Computed values

[r²SCAN] Pt2InSn (P-6m2): tin 5s occupation number per atom = 1.5, barycentre of the filled part of the Sn 5s band referenced to the Fermi energy = -7.56 eV, tin 5p occupation number per atom = 2.4, barycentre of the filled part of the Sn 5p band referenced to the Fermi energy = -3.84 eV